According to optB88-vdW, a Hg dopant on an In site (Hg(In)) in InFe3O6 (R3, #146) (on 1 of 4 sublattice sites) (remark: doubtful: it includes the strain energy of another functional's geometry) has a substitutional energy of 3.6 eV.